Simulation summary

[r2SCAN+U] F3 Li1 Mn1 [P3c1]: rigidity modulus = 18 GPa, E-modulus = 48 GPa
[HSEsol] Br19 Li1 Rb4 Sn8 Te1 [P2]: computed band gap Eg = 1.9 eV
[r²SCAN] O6 Rh3 Sc1 [R3]: formation energy per atom = -1.6 eV atom⁻¹
[r²SCAN] Al3 Te5 [P2_1/c], (30-1) surface: VBM depth below vacuum = 5.3 eV
[r2SCANh] Sr3Ga2As4 [C2/c]: electronic part of the relative permittivity (εel) = 8.66, lowest Γ-point optical vibrational wavenumber = 54 cm-1, highest phonon frequency at Γ with the non-analytical term correction = 257 cm-1
[r2SCAN+rVV10] F6 N1 O1 Sb1 [P-1], no spin: density = 3.67 g/cm3, cohesive energy Ec = 3.68 eV atom⁻¹
[G₀W₀@r2SCAN (with r2SCAN's spin-orbit coupling added)] As2 Si1 Zn1 [Pna2_1]: computed G0W0+SOC direct band gap = 2.01 eV, computed difference between the direct and fundamental band gaps (G0W0+SOC) = 0.20 eV
[r²SCAN] eta-AlF3: ε∞ (r2SCAN) = 1.69
[r²SCAN] In2 K1 Na9 O8 [Pnma]: bulk modulus B0 = 56 GPa
[r²SCAN] Ga1 Mn1 Sm1 [Pnma] (remark: 4f levels left out): computed band gap Eg = 0.0 eV
[isotropic Eliashberg theory in r2SCAN] N2 Sc1 Zr1 [R-3m]: isotropic Eliashberg Tc = 3.2 K
[r2SCAN+DMFT at 600 K with no U on the anions, paramagnetic, at long wavelengths] Ge1 Ni3 O6 [R3], double counting: following, bands: r2scan, kelvin: 600, wavelength: 633: long-wavelength refractive index from DMFT = 3.02
[r2SCAN's bands fitted to HSE06's (with spin-orbit coupling)] Al1 Cd1 Sb1 Se1 [R3m], temperature: 600, bands: hse06, doping: 19: Eg used (HSE06+SOC, < 0 for band overlap) = 1.06 eV
[r2SCAN+rVV10] Be1 Se4 Zn3 [P-43m]: average volume per atom = 21 Å³/atom
[r²SCAN] C3 Ge1 Mo2 Zr2 [P6_3/mmc]: electron-phonon-coupling-weighted log-average phonon energy = 10.1 meV, London magnetic penetration depth of the defect-free crystal from r2SCAN = 123 nm, coherence length ξ of the defect-free superconductor calculated with the r2SCAN functional = 3 nm, Fermi-surface variation of the superconducting energy gap Δ calculated with r2SCAN = 28 %, λ⟨ω²⟩ (r2SCAN) = 1243 meV²
[r2SCAN+rVV10] Cu3 O4 P1 [P-3m1]: formation energy per atom = -1.3 eV atom⁻¹